CaAg<sub>2</sub>Se<sub>2</sub> in P-3m1 by r²SCAN -> orientationally averaged effective hole mass (harmonic average) 0.631 m₀
Cs2Ti2Te3Se in P1 by GGA-PBEsol (remark: doubtful: the gap is so narrow that the bands may be inverted) -> orientationally averaged effective hole mass (harmonic average) 2.894 m₀
CsTlO<sub>2</sub> in R-3m by r²SCAN (remark: doubtful) -> orientationally averaged effective hole mass (harmonic average) 1.167 m₀
MgCdSn2O6 in R3 by TASK -> orientationally averaged effective hole mass (harmonic average) 2.079 m₀